With HSE06-D3(BJ)//r2SCAN+rVV10, we obtain for the reaction O-H* + Ru(chd)(CO)3 → O-Ru(CO)3(chd·H)* (Ru(chd)(CO)3 = tricarbonyl(1,3-cyclohexadiene)ruthenium) at a full inhibitor layer of acetic acid (bound by AcOH + OH* → C2H3O2* + H2O; 0.7 per nm²) on methylated amorphous SiO2 (a model of SiOCH), with 2.8 Si-CH3 and 1.4 OH per nm² (1.45 nm² cell) (remark: not checked against measurements; a higher saddle may lie on the way; an unconfirmed saddle; one patch of a glass that a learned potential made; the slab may have a lower form) a transition-state level, with the zero of energy at the separated reactants of 2.30 eV, an activation energy from the adsorbed state of 2.97 eV and a change in transition-state energy on inhibition, inhibited minus uninhibited, most favourable site on each surface of 1.72 eV.